Computed values

## dissociation of adsorbed Ir(cyclo[CCHCHCHCH])(CH<sub>2</sub>CHCHCH<sub>2</sub>) into Ir(CH<sub>2</sub>CHCHCH<sub>2</sub>)* and cyclo[CCHCHCHCH]* on Ir(100)
RPBE//rev-vdW-DF2 results
remark: this method puts whole depositions too far uphill; an adsorbate's ring lies on the surface, and has nearly left its metal
reaction energy (each species adsorbed separately): 0.31 eV